* TbPt₂In [P6₃/mmc]: DFT (r2SCAN) reflectivity at 450 nm 45 %, reflectivity at 550 nm 48 %, reflectivity at 633 nm 56 %, reflectivity at 650 nm 57 %
* Er₂Mo₂C₃ [C2/m]: DFT (r2SCAN) reflectivity at 450 nm 42 %, reflectivity at 550 nm 43 %, reflectivity at 633 nm 44 %, reflectivity at 650 nm 45 %
* BaSr2Al9 [R-3m]: DFT (r2SCAN) reflectivity at 450 nm 65 %, reflectivity at 550 nm 63 %, reflectivity at 633 nm 66 %, reflectivity at 650 nm 66 %
* RhCu₅Al₆ [Cmmm]: DFT (r2SCAN) reflectivity at 450 nm 63 %, reflectivity at 550 nm 63 %, reflectivity at 633 nm 62 %, reflectivity at 650 nm 61 %
* CaCu [Pnma]: DFT (r2SCAN) reflectivity at 450 nm 53 %, reflectivity at 550 nm 72 %, reflectivity at 633 nm 69 %, reflectivity at 650 nm 69 %
* MgPd₃Au₂ [Cmmm]: DFT (r2SCAN) reflectivity at 450 nm 53 %, reflectivity at 550 nm 58 %, reflectivity at 633 nm 61 %, reflectivity at 650 nm 61 %
* Co2Pd2AsP [P4mm]: DFT (r2SCAN) reflectivity at 450 nm 42 %, reflectivity at 550 nm 49 %, reflectivity at 633 nm 49 %, reflectivity at 650 nm 50 %
* CaNiGa₅ [P4/mmm]: DFT (r2SCAN) reflectivity at 450 nm 65 %, reflectivity at 550 nm 68 %, reflectivity at 633 nm 66 %, reflectivity at 650 nm 67 %
* ZrCu₄ZnAl₂ [R3̄m]: DFT (r2SCAN) reflectivity at 450 nm 50 %, reflectivity at 550 nm 53 %, reflectivity at 633 nm 54 %, reflectivity at 650 nm 55 %
* Ba₂GaSn₃ [Cm]: DFT (r2SCAN) reflectivity at 450 nm 47 %, reflectivity at 550 nm 45 %, reflectivity at 633 nm 43 %, reflectivity at 650 nm 44 %
* Mn₂Pt₂O₇ [Fd3̄m]: r2SCAN+U reflectivity at 450 nm 19 %, reflectivity at 550 nm 16 %, reflectivity at 633 nm 20 %, reflectivity at 650 nm 20 %
* ZrTiB4 [Immm]: DFT (r2SCAN) reflectivity at 450 nm 48 %, reflectivity at 550 nm 54 %, reflectivity at 633 nm 55 %, reflectivity at 650 nm 55 %
* Sr₂MgAg₂ [P4/mbm]: DFT (r2SCAN) reflectivity at 450 nm 58 %, reflectivity at 550 nm 71 %, reflectivity at 633 nm 76 %, reflectivity at 650 nm 76 %
* SrCu₅ [F4̄3m]: DFT (r2SCAN) reflectivity at 450 nm 56 %, reflectivity at 550 nm 58 %, reflectivity at 633 nm 57 %, reflectivity at 650 nm 60 %
* Y₆Si₂TeSe₃ [C2/m]: r2SCAN+rVV10 reflectivity at 450 nm 31 %, reflectivity at 550 nm 30 %, reflectivity at 633 nm 34 %, reflectivity at 650 nm 35 %
* Ca₂Pd₄Sn₃Bi [P4̄m2]: DFT (r2SCAN) reflectivity at 450 nm 34 %, reflectivity at 550 nm 61 %, reflectivity at 633 nm 70 %, reflectivity at 650 nm 71 %
* Sr₃Ag₂In [P4/mmm]: DFT (r2SCAN) reflectivity at 450 nm 49 %, reflectivity at 550 nm 55 %, reflectivity at 633 nm 44 %, reflectivity at 650 nm 44 %
* ScPdIn2 [I4/mmm]: DFT (r2SCAN) reflectivity at 450 nm 53 %, reflectivity at 550 nm 58 %, reflectivity at 633 nm 63 %, reflectivity at 650 nm 63 %
* Mo3P [I-42m]: DFT (r2SCAN) reflectivity at 450 nm 59 %, reflectivity at 550 nm 62 %, reflectivity at 633 nm 62 %, reflectivity at 650 nm 63 %
* La4Ir3 [C2/m]: DFT (r2SCAN) reflectivity at 450 nm 44 %, reflectivity at 550 nm 44 %, reflectivity at 633 nm 43 %, reflectivity at 650 nm 43 %
* HfPdPt [P3̄m1]: DFT (r2SCAN) reflectivity at 450 nm 50 %, reflectivity at 550 nm 47 %, reflectivity at 633 nm 46 %, reflectivity at 650 nm 47 %
* Mg3Rh2Ga [Fd-3m]: DFT (r2SCAN) reflectivity at 450 nm 60 %, reflectivity at 550 nm 54 %, reflectivity at 633 nm 56 %, reflectivity at 650 nm 56 %
* LaIrGe2 [Immm]: DFT (r2SCAN) reflectivity at 450 nm 44 %, reflectivity at 550 nm 43 %, reflectivity at 633 nm 43 %, reflectivity at 650 nm 44 %
* Fe₂VAl [P4/mmm]: DFT (r2SCAN) reflectivity at 450 nm 59 %, reflectivity at 550 nm 59 %, reflectivity at 633 nm 60 %, reflectivity at 650 nm 60 %